At the r2SCAN+rVV10 level, the reaction [S]* + SiH2I2 → I* + [S]SiH2I* at a full inhibitor layer of butanethiol (bound by BuSH → C4H9* + S* + ½ H2; 2.7 per nm²) on clean W(110) surface (simulation cell cross-section 1.48 nm²) shows a reacting Si-S distance at the transition state of 2.72 Å, a reacting Si-I distance at the transition state of 2.73 Å and a reacting I-W distance at the transition state of 2.75 Å.